Computed values

Task: estimate the r²SCAN result for a W_{i} center in tantalum disilicide (P6_222).
Answer: net Bader charge of tungsten -1.38 e, local magnetic moment on W 0.0 Bohr magnetons, relaxation volume 27.1 Å³, nearest W–Si separation 2.26 Å and nearest W–Ta separation 2.62 Å

Task: estimate the r²SCAN+rVV10 result for gadolinium-doped Hf0.5Zr0.5O2, antipolar orthorhombic phase (Pbca), 6.25% of cation sites doped, 1.56% of oxygen sites vacant as compensation (clamped to the polar phase's (001) plane at -1% biaxial strain, in its own lowest orientation, one quasi-random Hf15Zr15Gd2O63 cell).
Answer: ECN of Gd 6.4, mean bond distance of Gd to its bonded neighbours 2.286 Å, ECN of Hf 6.8, mean bond distance of Hf to its bonded neighbours 2.128 Å, ECN of Zr 6.7 and mean bond distance of Zr to its bonded neighbours 2.140 Å

Q: What does ωB97X-D3(BJ) give for the gas-phase silylation Rh(C2H4)2(acac) + SiH4 → Rh(C2H4)2(SiH3) + Hacac (Hacac: acetylacetone (enol), acac: acetylacetonate)?
A: The length of the new rhodium–silicon bond in the first reaction product is 2.22 Å, the Mayer bond order of the first product's new rhodium–silicon bond is 1.11, the Hirshfeld charge of Rh in the first product is 0.26 e, the H-O distance (new bond, second product) is 1.01 Å and the Mayer bond order between the newly bonded H and O atoms in the second product is 0.86.

Task: estimate the r²SCAN+rVV10 result for a C atom (in CH3Al; bonded to 3 H and Al) of reacted AlMe2Cl (split into CH3Al (on Ru), CH3 (on Ru) and Cl (on Ru)) on pristine ruthenium (0001) substrate (coverage 0.99 per nm²) (remark: other products may be lower).
Answer: C–H bond length 1.09 Å, C–Al bond length 1.95 Å and height above the topmost non-hydrogen atom of the adsorbate-free surface 4.0 Å

Task: estimate the r²SCAN+rVV10//rev-vdW-DF2 result for CHCOH on Co(0001) (remark: the same calculation in rev-vdW-DF2 missed its lab check).
Answer: adsorption energy E_ads (negative = bound) -3.46 eV and formation energy E_f with respect to gaseous CH4, H2O and H2 2.52 eV

Task: estimate the PBEsol ΔSCF on r²SCAN+rVV10 geometries result for an O atom (bonded to C and Hf, and to Si of the surface) of intact adsorbed Hf(MeCp)2Me(OMe) on dehydrated a-SiO2 (strained, exposed Si sites, 1.4 free OH nm⁻²) (coverage 0.69 per nm²) (remark: its lab check passed, but had no case like this; one small patch, and a learned potential made the glass; the surface is metastable, as it has a lower form).
Answer: O 1s XPS peak position on a binding-energy scale zeroed at the adsorbate-free surface's vacuum level and calibrated with one measured line 538.44 eV and binding energy offset of the oxygen 1s photoemission peak from the substrate's own peak 0.27 eV

Q: What does ωB97X-D3(BJ) give for the gas-phase silylation reaction RhCl(PF3)2 + SiH2Cl2 → Rh(SiHCl2)(PF3)2 + HCl?
A: The entropy of the singlet transition state for step 2 of 2 relative to the separated reactants at 298 K and 1 bar is -172.7 J/(mol K) and the change in zero-point energy from the free reactants to the transition state of step 2 of 2 on the singlet surface is -5.1 kJ/mol.

Task: estimate the LC-ωPBE-D3(BJ)/SMD//B3LYP-D4 result for Zr–O bond cleavage in Zr(OH)2F-OZr(OH)3 (a cluster model of ZrO2) by H2O2 in aqueous solution with the reagent's O–O bond left intact (3 further explicit waters, etchant at 1 mol/L, a path on which the metal first binds the new group) (remark: this method missed its lab check; no saddle was found, so a constrained structure stands in for it; includes the metal's uptake of water; the metal may hold too few waters; forms with a further bridge, which can be much lower, were left out).
Answer: relative Gibbs energy of TS1 (Zr-O formation, 25 °C, separated reactants taken as zero) -32.5 kJ/mol

Q: What does r²SCAN+rVV10 give for a top Al atom (originally bonded to 2 O and 2 F) carrying 2 H (the surface has 2 F fewer) on amorphous Al2O3 (7.2 F nm⁻²) (1.11 nm² cell) (remark: a state may be metastable; one patch of a glass that a learned potential made; the surface is metastable, as it has a lower form)?
A: The Bader partial charge on the aluminum atom is 2.44 e, the overall QTAIM (Bader) charge of the ligands is -1.52 e, the outward displacement of the Al atom is -0.04 Å, the length of the shortest bond between Al and a surface atom is 1.81 Å and the number of remaining Al–surface bonds is 2.

Q: What does r²SCAN+rVV10 give for an MFM capacitor at 0 V (ferroelectric: tetragonal P4mm PbTiO3 (001), both electrodes: Pt (001)) (17 cation planes thick, ending in PbO, at -2% biaxial strain, fcc Pt strained to fit the film, abrupt single-domain model) (remark: not checked against measurements)?
A: The P_⊥(mid-film)/P_⊥(bulk) is 96 %.

Q: What does harmonic transition-state theory on optB88-vdW//rev-vdW-DF2 give for the reaction MoCl5* → MoCl4* + Cl* on Mo(110) precovered with 10.7 O per nm² (1.12 nm² cell) (remark: the same calculation in rev-vdW-DF2 missed its lab check on clean surfaces' barriers; the layer has a lower arrangement that the search missed; the layer rearranges into a higher form than its reference, and a lower one may exist; further bonds break past the saddle)?
A: The log10 of the unblocked reaction probability per gas-surface encounter at 300 °C (no blocking by the layer) is 0.0.

Q: What does r²SCAN on r²SCAN+rVV10 geometries give for an N atom (bonded to 2 C and Al; one of 4 alike) of gaseous tris(dimethylamido)aluminium dimer ([Al(NMe2)3]2) (isolated molecule)?
A: The ground-state QTAIM charge of N is -1.50 e, the Bader atomic charge q(N) in the core-hole final state, hole charge counted is -1.29 e and the full span of initial-state N 1s XPS shifts within the set of like atoms (highest − lowest) is 0.17 eV.